DFT results

ZnNiO2 (P4/mmm), temperature: 300 by Boltzmann equation in r2SCAN+U (remark: without scattering by spins) → average lattice thermal conductivity at 300 K (r2SCAN+U) 19.8 W/(m K), minimum over directions of the lattice thermal conductivity κ_l at 300 K from Boltzmann transport using r2SCAN with a Hubbard U correction 18.56 W/(m K), κ_lat anisotropy ratio (max/min) at 300 K from BTE calculations using r2SCAN with a Hubbard U correction 1.10